DFT results

crystal & space group & method & remark & result \\
\hline
Cd2Mg2ZnSe5 & R3m & PET-MAD-S 1.6 (machine-learned potential) & - & shear modulus (Hill average) 18.53 GPa; Young's modulus (Hill average) 49.44 GPa; elastic constant C11 77.20 GPa; elastic constant C12 36.47 GPa; elastic constant C13 32.32 GPa; elastic constant C33 90.75 GPa \\
AuSr2O2I & R-3m, No. 166 & GGA-PBEsol & - & shear modulus (Hill average) 18.04 GPa; Young's modulus (Hill average) 48.22 GPa; elastic constant C11 80.51 GPa; elastic constant C12 41.28 GPa; elastic constant C13 29.38 GPa \\
TiZrHfBa3O9 & P3m1, No. 156 & MACE-MPA-0 (machine-learned potential) & - & shear modulus (Hill average) 91.37 GPa; Young's modulus (Hill average) 229.3 GPa; highest zone-centre vibration of the computed cell 753.2 cm⁻¹; Poisson's ratio (Hill average) 0.255; longitudinal speed of sound in a polycrystal 6.441 km/s; transverse speed of sound in a polycrystal 3.694 km/s \\
Ga2CaSi2 & P-3m1, No. 164 & PET-OMat-S (machine-learned potential) & - & shear modulus (Hill average) 24.86 GPa; Young's modulus (Hill average) 64.38 GPa; elastic constant C11 96.16 GPa; elastic constant C12 28.57 GPa; elastic constant C13 36.44 GPa; elastic constant C33 76.45 GPa \\
RhAcH6 & R-3m, No. 166 & PET-OMat-S+D3(BJ) (machine-learned potential) & - & shear modulus (Hill average) 42.20 GPa; Young's modulus (Hill average) 102.4 GPa; elastic constant C11 142.7 GPa; elastic constant C12 33.57 GPa; elastic constant C13 30.95 GPa; elastic constant C33 79.65 GPa \\
Zn2Pt2YSr & P-3m1, No. 164 & BEEF-vdW & - & shear modulus (Hill average) 19.24 GPa; Young's modulus (Hill average) 52.43 GPa; elastic constant C11 106.8 GPa; elastic constant C12 75.60 GPa; elastic constant C13 44.59 GPa; elastic constant C33 66.39 GPa \\
Lu3YO8 & Cm, No. 8 & MACE-MPA-0 (machine-learned potential) & - & shear modulus (Hill average) 64.12 GPa; Young's modulus (Hill average) 170.3 GPa; highest zone-centre vibration of the computed cell 887.9 cm⁻¹; energy of mixing from YO2 and LuO2 in the C2/m structure 5.269 meV/atom; Poisson's ratio (Hill average) 0.328; longitudinal speed of sound in a polycrystal 5.513 km/s \\
V5RhAl2 & P-4m2 & MACE-MPA-0 (machine-learned potential) & - & shear modulus (Hill average) 61.39 GPa; Young's modulus (Hill average) 161.1 GPa; elastic constant C11 245.7 GPa; elastic constant C12 87.28 GPa; elastic constant C13 87.57 GPa; elastic constant C33 273.1 GPa \\
Co2LaSrN2 & P-4m2, No. 115 & PET-OMat-S (machine-learned potential) & - & shear modulus (Hill average) 48.82 GPa; Young's modulus (Hill average) 128.6 GPa; elastic constant C11 285.6 GPa; elastic constant C12 40.80 GPa; elastic constant C13 62.45 GPa; elastic constant C33 171.3 GPa \\
Nb5TaZr2Se12 & P1, No. 1 & GGA-PBEsol & - & shear modulus (Hill average) 37.07 GPa; Young's modulus (Hill average) 90.62 GPa; Poisson's ratio (Hill average) 0.222; longitudinal speed of sound in a polycrystal 4.022 km/s; transverse speed of sound in a polycrystal 2.403 km/s \\
GaCd3In2Zn2Sr2 & C2, No. 5 & PET-OMat-S (machine-learned potential) & doubtful: it relaxed to a cell whose proportions differ from the given one's by over 8% & shear modulus (Hill average) 16.85 GPa; Young's modulus (Hill average) 44.31 GPa; highest zone-centre vibration of the computed cell 172.7 cm⁻¹; energy of mixing from SrZnInGa2 and SrZnInCd2 in the Imm2 structure 14.49 meV/atom; Poisson's ratio (Hill average) 0.315; longitudinal speed of sound in a polycrystal 3.179 km/s \\
AlGaS2Se & Cm, No. 8 & PET-OMAD-S (machine-learned potential) & - & shear modulus (Hill average) 18.19 GPa; Young's modulus (Hill average) 45.58 GPa; Poisson's ratio (Hill average) 0.253; longitudinal speed of sound in a polycrystal 3.934 km/s; transverse speed of sound in a polycrystal 2.264 km/s; elastic Debye temperature 265.4 K \\
Rb2MgHgF6 & Fm-3m & GGA-PBEsol & - & shear modulus (Hill average) 24.56 GPa; Young's modulus (Hill average) 65.44 GPa; elastic constant C11 107.5 GPa; elastic constant C12 43.82 GPa; elastic constant C44 20.63 GPa \\
MoWTa2C4 & Amm2, No. 38 & PET-OMat-S (machine-learned potential) & - & shear modulus (Hill average) 186.9 GPa; Young's modulus (Hill average) 468.2 GPa; Poisson's ratio (Hill average) 0.252; longitudinal speed of sound in a polycrystal 6.585 km/s; transverse speed of sound in a polycrystal 3.790 km/s; elastic Debye temperature 563.4 K \\
B3PAsSb & Imm2, No. 44 & PET-OMat-S (machine-learned potential) & - & shear modulus (Hill average) 104.6 GPa; Young's modulus (Hill average) 244.1 GPa; Poisson's ratio (Hill average) 0.167; Vickers hardness (empirical estimate) 15.79 GPa; longitudinal speed of sound in a polycrystal 7.276 km/s; transverse speed of sound in a polycrystal 4.601 km/s \\
chalcopyrite copper gallium sulfide & - & GGA-PBEsol & - & shear modulus (Hill average) 38.01 GPa; Young's modulus (Hill average) 99.59 GPa; elastic constant C11 118.2 GPa; elastic constant C12 71.28 GPa; elastic constant C13 71.96 GPa; elastic constant C33 119.2 GPa \\